Crystal & Space group & System & Functional & Remark & Surface energy [J/m²] \\
\hline
YRe4Si2 & P4_2/mnm & (001) slab, 10.3-Å-thick slab & r²SCAN+D3(BJ) & doubtful: it includes the strain energy of another functional's geometry & 3.3 \\
TaFe2Pt & I-4m2 & (100) slab, 7.4-Å-thick slab & EAM (force field) & - & 2.5 \\
Cs3ClBr2 & P-3m1 & (10-10) surface, 8.7 Å film & PET-MAD-S 1.6+D3(BJ) (machine-learned potential) & - & 0.3 \\
In2SeS & Pmn2_1 & (110) slab, 7.6-Å-thick slab & GGA-PBEsol & doubtful: a label or description may not fit the structure that was computed & 0.2 \\
Ir4Ni & I4/m & (100) slab, 8.9-Å-thick slab & r²SCAN & - & 3.4 \\
Zr2Ti4MoN7 & C2/m & (100) surface, 9.6 Å film & r²SCAN & doubtful: it includes the strain energy of another functional's geometry & 2.1 \\
SrRu2SiP & I4mm & (100) slab, 4.1-Å-thick slab & r²SCAN+D3(BJ)-ATM & - & 2.0 \\
MgHf5Ir6 & Immm & (001) surface, 6.5 Å film & GGA-PBEsol & - & 2.2 \\
Cs2Zn2STe2 & C2/m & (110) slab, 8.2-Å-thick slab & r²SCAN+D4 & - & 0.3 \\
In2Ga3As3Sb2 & Imm2 & (100) slab, 6.3-Å-thick slab & r²SCAN & - & 0.6 \\
Ba3RhC3N3 & P6_3/m & (0001) slab, 8.6-Å-thick slab & vdW-DF-cx & doubtful: it includes the strain energy of another functional's geometry & 0.8 \\
BaSrSeTe & R3m & (11-20) surface, 7.0 Å film & PET-OMAD-S (machine-learned potential) & - & 0.6 \\
Ru5Pt4 & I4/mmm & (001) slab, 5.7-Å-thick slab & r²SCAN & - & 2.8 \\
Li2NbO3 & C2/m & (010) surface, 4.4 Å film & HSE & - & 1.8 \\
BaY4In5 & P4/mmm & (110) surface, 10.7 Å film & WC & doubtful: it includes the strain energy of another functional's geometry & 0.9 \\
La3Cu & Pnma & (100) surface, 7.0 Å film & BEEF-vdW & doubtful: it includes the strain energy of another functional's geometry & 0.8 \\
NbVO5 & P2_1/m & (010) slab, 7.4-Å-thick slab & r²SCAN & - & 0.6 \\
Ca2Cu2Si & C2/c & (010) slab, 11.0-Å-thick slab & r²SCAN & - & 0.9 \\
Ta4Pt5Zn & P4/mmm & (101) slab, 11.1-Å-thick slab & GGA-PBEsol & - & 2.8 \\
Hf4RhPd & Cmmm & (100) surface, 4.6 Å film & r²SCAN & - & 1.9 \\
RuIr2Co2 & R-3m & (0001) slab, 10.5-Å-thick slab & r²SCAN & - & 1.8 \\
IrPt2B2 & C2/m & (100) slab, 12.1-Å-thick slab & PET-OMat-S (machine-learned potential) & - & 1.7 \\
In3Sb2 & P-3m1 & (10-10) slab, 4.2-Å-thick slab & GGA-PBEsol & - & 0.6 \\
CoGa2 & Cmcm & (001) surface, 17.2 Å film & PET-OMat-S (machine-learned potential) & - & 1.2 \\